the reaction SiH2F* → SiHF* + H* on Pt(111)
functional: r2SCAN+rVV10//rev-vdW-DF2
remark: the same calculation in rev-vdW-DF2 missed its lab check; the saddle is mainly another motion than the bond's breaking
activation barrier from the adsorbed reactant: 0.01 eV

SiH4(a) → SiH3(a) + H(a) on Si-terminated t-MoSi2(112) predosed to a coverage of 8.1 Cl atoms/nm², slab area 1.24 × 10⁻¹⁴ cm² per cell
functional: RPBE//rev-vdW-DF2
remark: the surface itself rearranges; the layer has a lower arrangement that the search missed; the layer rearranges into a higher form than its reference, and a lower one may exist; may include a further rebuilding of the surface; a lower path, on which other bonds change too, may exist; the reactant is unbound in this method, so this means little
activation barrier from the adsorbed reactant: 1.86 eV

SiHCl3* → SiCl3* + H* step on Si-terminated Mo3Si(110) at a N(CH3)2 precoverage of 3.7 nm⁻², slab area 1.35 × 10⁻¹⁴ cm² per cell
functional: rev-vdW-DF2
remark: this method missed its lab check on clean surfaces' barriers; the layer rearranges into a higher form than its reference, and a lower one may exist; the search may have missed a lower arrangement of the layer
activation barrier from the adsorbed reactant: 0.61 eV

Ta(CH3)3Cl2* → Ta(CH3)3Cl* + Cl* step on Al-terminated Al3Ta(110) at a CH3CH(CH2)CH3 precoverage of 3.6 nm⁻², slab area 1.4 × 10⁻¹⁴ cm² per cell
functional: r2SCAN+rVV10//rev-vdW-DF2
remark: the same calculation in rev-vdW-DF2 missed its lab check on clean surfaces' barriers; the barrier may be too high, as the path starts above the reactants' lowest state; the saddle has no imaginary mode on a rigid slab; the layer rearranges into a higher form than its reference, and a lower one may exist
activation barrier from the adsorbed reactant: 1.03 eV
energy of the transition state relative to the gas-phase reactant: 0.52 eV

Si2H6* splitting into 2 SiH3* on Si-terminated NbSi2(10-12) precovered with 6.5 Br per nm², slab area 1.53 × 10⁻¹⁴ cm² per cell
functional: r2SCAN+rVV10//rev-vdW-DF2
remark: the same calculation in rev-vdW-DF2 missed its lab check on clean surfaces' barriers; the surface itself rearranges; an adsorbed state may be short-lived; the layer rearranges into a higher form than its reference, and a lower one may exist; only an estimate, as no saddle converged
activation barrier from the adsorbed reactant: 1.80 eV

reaction SiH3CH3* → CH3* + SiH3* on Ni/Si-terminated NiSi(111) precovered with 1.9 acac per nm², 1.54 nm² cell, acac: acetylacetonate
functional: rev-vdW-DF2
remark: this method missed its lab check on clean surfaces' barriers; only an estimate, as no saddle converged
activation barrier from the adsorbed reactant: 1.55 eV
reverse activation barrier from the separately adsorbed products: 2.45 eV
energy of the transition state relative to the gas-phase reactant: 1.15 eV

decomposition of adsorbed W(CH3)(CH) to adsorbed W(CH3) and adsorbed CH on the W(110) surface
functional: rev-vdW-DF2
remark: this method missed its lab check
activation barrier from the adsorbed reactant: 0.92 eV

SiBrN(CH3)2* → SiN(CH3)2* + Br* on C49 TiSi2(021) (Si-terminated, a < c < b setting)
functional: RPBE//rev-vdW-DF2
activation barrier from the adsorbed reactant: 0.30 eV

reaction Si3H8* → SiH3SiH2* + SiH3* on Ni-terminated δ-Ni2Si(100) (axes b < a < c) precovered with 2.9 CH2CHCH2 per nm², slab area 1.05 × 10⁻¹⁴ cm² per cell
functional: r2SCAN+rVV10//rev-vdW-DF2
remark: the same calculation in rev-vdW-DF2 missed its lab check on clean surfaces' barriers; the layer rearranges into a higher form than its reference, and a lower one may exist; an adsorbate has partly split; it may split as it lands
activation barrier from the adsorbed reactant: 0.71 eV

breakdown of Ti(C6H6)2 already adsorbed on N/Ti-terminated TiN(100) into Ti(C6H6)* and C6H6*
functional: optB88-vdW//rev-vdW-DF2
remark: the same calculation in rev-vdW-DF2 missed its lab check; the path may rise further; only an estimate, as no saddle converged
activation barrier from the adsorbed reactant: 1.89 eV
energy of the transition state relative to the gas-phase reactant: 0.81 eV

breakdown of Hf(NH2)(HI)I3 already adsorbed on Hf/N-terminated HfN(100) into Hf(NH2)I3* and HI*
functional: rev-vdW-DF2
remark: this method missed its lab check; freeing the products takes more than this barrier; only an estimate, as no saddle converged; a reactant or product has no intact minimum
activation barrier from the adsorbed reactant: 0.14 eV

the reaction HCOOH* → HCOO* + H* on Mo(321) precovered with 1.2 C6H6 per nm², 1.67 nm² cell
functional: r2SCAN+rVV10//rev-vdW-DF2
remark: the same calculation in rev-vdW-DF2 missed its lab check on clean surfaces' barriers
activation barrier from the adsorbed reactant: 0.53 eV
reverse activation barrier from the separately adsorbed products: 2.01 eV

decomposition of surface-bound NHNH to surface-bound NHN and hydrogen adatom on Ir(100)
functional: RPBE//rev-vdW-DF2
activation barrier from the adsorbed reactant: 1.14 eV
energy of the transition state relative to the gas-phase reactant: -1.12 eV

the reaction Ru(C6H6)(chd)* → Ru(chd)* + C6H6* on Ru(10-15) precovered with 1.2 chd per nm², 1.69 nm² cell, chd: 1,3-cyclohexadiene
functional: RPBE//rev-vdW-DF2
remark: an adsorbate's ring lies on the surface, and has nearly left its metal; DFT didn't follow the whole path
activation barrier from the adsorbed reactant: 0.21 eV

the reaction MoH2Cp2* → MoH2(cyclo[CCHCHCHCH])(Cp)* + H* on Mo/N-terminated β-Mo2N(001)
functional: r2SCAN+rVV10//rev-vdW-DF2
remark: the same calculation in rev-vdW-DF2 missed its lab check; an adsorbate's ring lies on the surface, and has nearly left its metal; it probably has a faster way to split
activation barrier from the adsorbed reactant: 0.53 eV

reaction Al(C2H5)2(acac)* → Al(C2H5)(acac)* + C2H5* on Al-terminated NiAl(100), acac: acetylacetonate
functional: rev-vdW-DF2
remark: this method missed its lab check
activation barrier from the adsorbed reactant: 0.30 eV
energy of the transition state relative to the gas-phase reactant: -2.93 eV

RhH(CO)4* → Rh(CO)4* + H* on Rh(111) precovered with 7.9 O/nm², slab area 1.01 × 10⁻¹⁴ cm² per cell
functional: rev-vdW-DF2
remark: this method missed its lab check on clean surfaces' barriers; a ligand is bound by another atom than usual; the layer rearranges into a higher form than its reference, and a lower one may exist; an adsorbed state may be short-lived; it may split as it lands; the search may have missed a lower arrangement of the layer; the saddle is mainly another motion than the bond's breaking
activation barrier from the adsorbed reactant: 0.15 eV

reaction CuO(Cp)* → CuO* + (Cp)* on Cu(111)
functional: optB88-vdW//rev-vdW-DF2
remark: the same calculation in rev-vdW-DF2 missed its lab check
activation barrier from the adsorbed reactant: 0.66 eV

the reaction Co(iPr-amd)2* → Co(CH3CH(CH3)NC(CH3)NC(CH3)CH3)(iPr-amd)* + H* on Co/Si-terminated CoSi(100) precovered with 0.6 iPr-amd per nm², 1.56 nm² cell, iPr-amd: N,N'-diisopropylacetamidinate
functional: rev-vdW-DF2
remark: this method missed its lab check on clean surfaces' barriers; an adsorbed state may be short-lived; DFT didn't follow the whole path
activation barrier from the adsorbed reactant: 1.51 eV

reaction Ta(CH3NCH2)(N(CH3)2)4* → Ta(N(CH3)2)4* + CH3NCH2* on N-terminated ε-TaN(10-11)
functional: r2SCAN+rVV10//rev-vdW-DF2
remark: the same calculation in rev-vdW-DF2 missed its lab check
activation barrier from the adsorbed reactant: 0.27 eV

NiCl* + * → Ni* + Cl* on Al-terminated Ni2Al3(10-11), with * a surface site
functional: r2SCAN+rVV10//rev-vdW-DF2
remark: the same calculation in rev-vdW-DF2 missed its lab check
activation barrier from the adsorbed reactant: 0.45 eV

reaction (MeCp)* → cyclo[C(CH2)CHCHCHCH]* + H* on Al-terminated D023-ZrAl3(110)
functional: optB88-vdW//rev-vdW-DF2
remark: the same calculation in rev-vdW-DF2 missed its lab check
activation barrier from the adsorbed reactant: 1.30 eV

Co(CO)3(NO)(a) → Co(CO)2(NO)(a) + CO(a) on Si-terminated CoSi2(111) with 5.4 adsorbed CH3 per nm², slab area 1.12 × 10⁻¹⁴ cm² per cell
functional: r2SCAN+rVV10//rev-vdW-DF2
remark: the same calculation in rev-vdW-DF2 missed its lab check on clean surfaces' barriers; the surface itself rearranges
activation barrier from the adsorbed reactant: 0.84 eV

Mo(PF3)6* dissociation to Mo(PF3)5* + PF3* on Mo5Si3(110)-Si
functional: optB88-vdW//rev-vdW-DF2
remark: the same calculation in rev-vdW-DF2 missed its lab check
activation barrier from the adsorbed reactant: 1.23 eV
energy of the transition state relative to the gas-phase reactant: 0.55 eV

H loss from cyclo[CH2CH2CH2CH2CH2]* to the surface, giving cyclo[CH2CH2CH2CH2CH]* + H*, on Al/Ru-terminated RuAl(110)
functional: RPBE//rev-vdW-DF2
remark: the reactant is unbound in this method, so this means little
activation barrier from the adsorbed reactant: 0.90 eV

the reaction IrCl3* → IrCl2* + Cl* on Si-terminated IrSi(011) (axes b < a < c) precovered with 19.1 Ir per nm², 1.57 nm² cell
functional: r2SCAN+rVV10//rev-vdW-DF2
remark: the same calculation in rev-vdW-DF2 missed its lab check on clean surfaces' barriers; the surface itself rearranges; an adsorbed state may be short-lived; it may split as it lands
activation barrier from the adsorbed reactant: 0.03 eV

reaction Cu(iPr-amd)* → Cu* + iPr-amd* on Al-terminated θ-CuAl2(001) precovered with 5.5 C2H5 per nm², 1.83 nm² cell, iPr-amd: N,N'-diisopropylacetamidinate
functional: rev-vdW-DF2
remark: this method missed its lab check on clean surfaces' barriers; the surface itself rearranges; the layer rearranges into a higher form than its reference, and a lower one may exist; an adsorbed state may be short-lived
activation barrier from the adsorbed reactant: 1.19 eV

reaction CO* → C* + O* on Al/Co-terminated CoAl(110) precovered with 6.6 AlCl per nm², slab area 0.91 × 10⁻¹⁴ cm² per cell
functional: r2SCAN+rVV10//rev-vdW-DF2
remark: the same calculation in rev-vdW-DF2 missed its lab check on clean surfaces' barriers; the slab's lower magnetic state isn't used
activation barrier from the adsorbed reactant: 2.11 eV
reverse activation barrier from the separately adsorbed products: 1.67 eV
energy of the transition state less that on the clean surface, both relative to the gas: 0.19 eV